Computed values

Q: What does r2SCAN ΔSCF give for an O atom (neighbours Zn at 1.92 Å (which has 4 O), Zn at 1.96 Å (4 O), In at 2.27 Å (5 O), In at 2.27 Å (6 O); 2.49 Å from the defect) at an O vacancy (charge +2; the missing O was bonded to 2 In and 1 Zn; nearest metals In at 2.2 Å, Zn at 2.5 Å, Ga at 2.9 Å, In at 3.4 Å and Zn at 3.5 Å) in a-InGaZnO4 model prepared by cooling at 3 K/ps (remark: not checked against measurements; a learned potential made the glass; without the cell's charged background, about 0.2 eV higher per unit of positive charge)?
A: The core-level O 1s binding-energy shift (relative to its element's mean in the defect-free film) is 0.37 eV.